Simulation summary

At the HSE06 level, CuGaGe in F-43m shows a bulk modulus of 86 GPa.
At the PBEsol level, Ca₃HfZr₂Sb₆ in Cm, monoclinic shows a bulk modulus of 59 GPa.
At the HSE06 level, MgHfZn₂ in Fm3̄m, cubic shows a bulk modulus of 86 GPa.
According to PBEsol, Ti₃MoC₃N in Amm2, orthorhombic has a bulk modulus of 297 GPa.
According to PBEsol, CaIn2PbCl6 in R3 has a bulk modulus of 21 GPa.
At the PBEsol level, Na2Al2P2S in C2/m shows a bulk modulus of 38 GPa.
At the PET-OMAD-S (machine-learned potential) level, TiV₂C₂ in R3̄m, rhombohedral shows a bulk modulus of 219 GPa.
According to PBEsol, CdZn₃S₂Te₂ in R3m, rhombohedral has a bulk modulus of 55 GPa.
At the PBEsol level, Ni2In2SnSb in P-4m2 shows a bulk modulus of 93 GPa.
At the WC level, YInS2 in R-3m shows a bulk modulus of 52 GPa.
According to PET-MAD-S 1.6 (machine-learned potential), Ag₂CdGeSe₄ in I4̄, tetragonal has a bulk modulus of 48 GPa.
According to SevenNet-0 (machine-learned potential), YGaO2Se in P4mm has a bulk modulus of 85 GPa.
At the PBEsol level, NaNbO₂ in R3m, rhombohedral shows a bulk modulus of 156 GPa.
According to PBEsol, PtIr₂Cu₃ in P6̄m2, hexagonal has a bulk modulus of 253 GPa.
At the rVV10 level, SnPt₃Te₈ in C2/m, monoclinic shows a bulk modulus of 49 GPa.
According to rVV10, Cd₂Al₂Se₃Te₂ in P3̄m1, trigonal has a bulk modulus of 34 GPa.
According to HSE06+D3(BJ), ZrTi₂S₂Se₄ in P3m1, trigonal has a bulk modulus of 46 GPa.
According to PBEsol, RbKAu₂C₄ in I4/mmm, tetragonal has a bulk modulus of 38 GPa.
According to HSE12, Ba₂HfO₄ in Pbam, orthorhombic has a bulk modulus of 108 GPa.
According to r2SCAN, Ba₂HfZrP₄ in P2/m, monoclinic has a bulk modulus of 76 GPa.
According to PBEsol, Ga₃AlP₂Sb₂ in R3m, rhombohedral has a bulk modulus of 63 GPa.
According to PBEsol, HfZrMoCu in P4mm, tetragonal has a bulk modulus of 143 GPa.
According to PBEsol, Na2LaBiSe3S in Pm has a bulk modulus of 38 GPa.
According to PBEsol, Zr₂AlSi₂ in Immm, orthorhombic has a bulk modulus of 141 GPa.